Computed values

r²SCAN run on CoGa4 (No. 166) (remark: metallic, and in good metals electrons carry most of the heat) finished: ratio of bulk to shear moduli (K/G) = 1.75, longitudinal sound velocity = 4.50 km/s, transverse speed of sound = 2.56 km/s, average acoustic velocity = 2.85 km/s, Debye temperature θD = 333 K, minimum lattice thermal conductivity = 0.82 W/mK
r²SCAN run on CaAuGaAl (C2/m) (remark: metallic, and in good metals electrons carry most of the heat) finished: ratio of bulk to shear moduli (K/G) = 1.63, longitudinal sound velocity = 4.46 km/s, transverse speed of sound = 2.59 km/s, average acoustic velocity = 2.88 km/s, Debye temperature θD = 317 K, minimum lattice thermal conductivity = 0.74 W/mK